{"formula": "Ti2Hf3S4Se6", "case": "Nb_Ti defect (next to 1 S and 5 Se) in a sheet, on 1 of 4 sublattice sites", "xc": "DFT-r2SCAN", "work function Φ [eV]": 5.38}
{"formula": "PdCo3", "sg": "P4/mmm", "xc": "OFR2", "electronic density of states near the Fermi level (within about 0.4 eV) [states/eV per atom]": 1.072, "electron spin polarization in an energy window around E_F [%]": -70.56, "maximum site-projected spin moment [μ_B]": 1.875}
{"formula": "Sn3Au", "sg": "C2", "xc": "DFT-PBEsol", "electronic density of states near the Fermi level (within about 0.4 eV) [states/eV per atom]": 0.446}
{"formula": "SnNiRhLaSb", "sg": "P4/nmm", "case": "(100) slab, film thickness 8.8 Å", "xc": "DFT (LDA)", "computed band gap E_g [eV]": 0.00}
{"formula": "Al8CuRh2", "sg": "C2/m", "case": "(010) slab, film thickness 13.6 Å", "xc": "HISS", "work function Φ [eV]": 4.37}
{"formula": "Fe6NiPtN2", "sg": "Fm-3m", "xc": "DFT-r2SCAN", "E_f [eV/atom]": -0.14}
{"formula": "AlAu4", "sg": "P2_13", "case": "(001) slab, film thickness 6.9 Å", "xc": "DFT-HSE06", "work function Φ [eV]": 4.81}
{"formula": "Sc3MgN", "sg": "P1", "case": "Va_Sc^{×} defect (site 2 of 6), 30-atom supercell, referenced to the pure elements", "xc": "WC", "remark": "doubtful: it includes the strain energy of another functional's geometry", "defect formation enthalpy ΔH_f [eV]": 3.41}
{"formula": "SrLaPd2As2", "sg": "P-3m1", "case": "(11-20) surface, 8.6 Å film", "xc": "DFT-HSE06", "work function Φ [eV]": 4.03}
{"formula": "orthorhombic BaSi2", "sg": "Pnma", "case": "Na_Si defect (site 2 of 3), on 1 of 16 sublattice sites", "xc": "DFT-r2SCAN", "total spin magnetic moment of the cell [μ_B]": 1, "maximum site-projected spin moment [μ_B]": 0.158}
{"formula": "EuRbO2", "sg": "R-3m", "case": "Va_Eu^{×} defect, supercell size: 28 atoms", "xc": "DFT-PBEsol", "average outward displacement of the defect's nearest neighbors [Å]": 0.398, "maximum host-atom displacement Δr_max [Å]": 0.413}
{"formula": "GaAu2CaGe", "sg": "P4/nmm", "case": "(100) slab, film thickness 6.4 Å", "xc": "DFT-r2SCAN", "mean nearest-neighbor separation [Å]": 2.667, "slab thickness d between the centres of the outermost atoms [Å]": 4.837, "shortest interatomic contact [Å]": 2.504}
{"formula": "Al2GaInO6", "sg": "C2/c", "case": "(001) slab, film thickness 10.4 Å", "xc": "DFT-HSE06", "computed band gap E_g [eV]": 3.31}
{"formula": "Sn6Ni4Y", "sg": "I-42m", "case": "(001) slab, film thickness 9.3 Å", "xc": "DFT-PBEsol", "electronic density of states near the Fermi level (within about 0.2 eV) [states/eV per atom]": 0.575}
{"formula": "V2TiHfSe8", "sg": "C2/m", "case": "two-dimensional structure, layer number N = 1", "xc": "PBEsol+DMFT", "largest paramagnetic-state d-shell local moment at long times [μ_B]": 1.009, "largest instantaneous d-shell magnetic moment [μ_B]": 1.998, "mass enhancement factor": 1.886}
{"formula": "YCuP", "sg": "I41md", "case": "(110) surface, 4.1 Å film", "xc": "r2SCAN+SOC", "work function Φ [eV]": 3.23}
{"formula": "HfSe2", "case": "two-dimensional structure", "xc": "DFT-HSE06", "E_vac − E_CBM [eV]": 4.76}
{"formula": "Ti2Ga", "sg": "I4/mmm", "case": "W substituting for Ti, 1 in 18", "xc": "BEEF-vdW", "remark": "doubtful: it includes the strain energy of another functional's geometry", "ΔE_sub [eV]": 0.73}
{"formula": "cubic NiRbF3", "sg": "Pm-3m", "case": "Fe_Ni defect, on 1 of 6 sublattice sites", "xc": "DFT-r2SCAN", "cell length a [Å]": 4.075, "lattice volume change on a per-atom basis [%]": 1.079}
{"formula": "InSc2N3", "sg": "P4/mmm", "case": "S_N defect (next to 1 In and 5 Sc), on 1 of 24 sublattice sites", "xc": "PET-MAD-S 1.6 (machine-learned potential)", "ΔE_sub [eV]": 0.82}
{"formula": "BiScSb2Se6", "case": "Va_Se^{×} defect (site 6 of 6) in a sheet, 20-atom supercell, referenced to the pure elements", "xc": "PET-OMAD-S (machine-learned potential)", "defect formation enthalpy ΔH_f [eV]": 1.53}
{"formula": "Ni6FeGe", "sg": "P4/mmm", "xc": "BEEF-vdW", "electronic density of states near the Fermi level (within about 0.4 eV) [states/eV per atom]": 0.800, "electron spin polarization in an energy window around E_F [%]": -39.18, "maximum site-projected spin moment [μ_B]": 2.922}
{"formula": "SnRh4Mg2Ge", "sg": "P4/mmm", "case": "Mg_Sn^{×} defect, 32-atom supercell, referenced to the pure elements", "xc": "PET-OMat-S (machine-learned potential)", "defect formation enthalpy ΔH_f [eV]": -0.32}
{"formula": "Ni5Ti5Ge6", "sg": "Pm", "xc": "DFT-HSE06", "electronic density of states near the Fermi level (within about 0.4 eV) [states/eV per atom]": 0.421}